DFT results

gas-phase reaction ZnEtCl → ZnEt + Cl by PBE0-D3(BJ) → Zn-Cl bond distance to the departing ligand in the reactant complex 2.094 Å, total WMBO to the leaving ligand 0.41, relaxed force constant of the bond that breaks 240 N/m, net Bader charge on the leaving group in the reactant -0.61 e, electronic dissociation energy to frozen fragments 459 kJ mol⁻¹